DFT results

[r2SCAN+rVV10] initially bare Ru(0001), after adsorbing 7.9 Cl per nm², reaction Cl(g) → Cl(surface), 0.76 nm² cell (remark: this method missed its lab check): mean energy change of the reaction on going from zero to this coverage = -3.79 eV
[rev-vdW-DF2//r2SCAN+rVV10] Si0.5Ge0.5(100)-(2×1) with one H per dimer atom, at an adsorbed HF amount of 2.4 nm⁻², reaction HF(g) → HF(surface, split or whole), simulation cell with a 1.23 nm² cross-section parallel to the surface (remark: r2SCAN+rVV10 missed its lab check on metals; a rebuilt layer, which a real surface needn't reach; one random arrangement of the alloy): mean energy change of the reaction on going from zero to this coverage = -1.28 eV, mean energy change of the reaction on going from 1.6 nm⁻² to this coverage = -1.44 eV
[HSE06//r2SCAN+rVV10] GaAs(110) slab, initially bare, with Cl surface coverage of 4.4 atoms per square nanometre, reaction Cl(g) → Cl(surface), simulation cell with a 1.35 nm² cross-section parallel to the surface (remark: r2SCAN+rVV10 missed its lab check on metals; a rebuilt layer, which a real surface needn't reach): mean energy change of the reaction on going from zero to this coverage = -3.01 eV
[rev-vdW-DF2//r2SCAN+rVV10] initially clean Cu(111) after adsorption of 13.7 H atoms per nm², reaction H(g) → H(surface), simulation cell with a 0.66 nm² cross-section parallel to the surface (remark: r2SCAN+rVV10 missed its lab check): mean energy change of the reaction on going from zero to this coverage = -2.60 eV